r2SCAN predicts that YHf$_{5}$In$_{8}$ in Cmmm (near configuration) has an a-axis length of 14.37 Å, a lattice constant b of 14.72 Å, a unit cell dimension c of 6.279 Å and a shortest Y–Y distance of 3.139 Å.
PBEsol+DMFT predicts that a neutral Ni vacancy (8-fold site) in YNi4Ga6 in P-6m2 (33-atom cell) has a largest paramagnetic-state d-shell local moment at long times of 0.052 Bohr magnetons and an instantaneous d-shell moment (maximum over sites) of 0.978 Bohr magnetons.